* AlFe$_5$Mn$_2$ (R-3m, No. 166), (01-12)-oriented surface: r²SCAN surface formation energy 2.1 J/m^2
* AlGe$_2$U (P4/mmm, No. 123): r²SCAN G-modulus 62 GPa, E 152 GPa